Simulation summary

When a NaTl-type LiZn(111) slab (film thickness 7.0 Å) is calculated with PBEsol (remark: doubtful), the average DOS within approximately ±0.2 eV of the Fermi level is 0.346 states/eV per atom.
We ran MACE-MPA-0 (machine-learned potential) on MnFe₂Co (space group Imma) and found that its formation energy is 0.02 eV atom⁻¹.
We ran MACE-MPA-0 (machine-learned potential) on Co₂ZrSi₂ (space group I4/mmm) and found that its atomic volume is 13.6 Å³ per atom.
When a substitutional Zr impurity at the Hf site in beta-HfNI (1-in-8 replacement) is calculated with PBE0@PBE, the theoretical largest eigenvalue gap in the neighborhood of the Fermi level is 2.586 eV and the theoretical E_gap (HOMO-LUMO) is 2.586 eV.
When a Ni3Sn-type Mg₀.₇₅Cd₀.₂₅(101̄1) slab (film thickness 14.9 Å) is calculated with PET-OMAD-S (machine-learned potential), the specific surface energy is 0.79 J m⁻².
When a GaAs(110) slab (film thickness 4.0 Å) is calculated with r2SCAN, the IP is 5.47 eV. When the (110) surface of GaAs (F-43m) is measured, the ionisation energy is 5.5 eV (zinc blende, single crystal, (110) face, cleaved in UHV).
When the neutral Ni vacancy (site 1 of 2) in Ni₃Fe (space group I4/mmm) (periodic cell with 32 atoms) is calculated with LAK, the average DOS within approximately ±0.4 eV of the Fermi level is 0.632 states/eV per atom, the spin polarization near the Fermi level is -64.32 %, the net spin magnetisation per cell is 40.67 Bohr magnetons and the highest spin magnetic moment among all atomic sites is 3.204 Bohr magnetons.
When the (001) surface of rock-salt LuBi (space group Fm-3m) (9.2 Å film) is calculated with PBEsol, the specific surface energy is 0.61 J m⁻².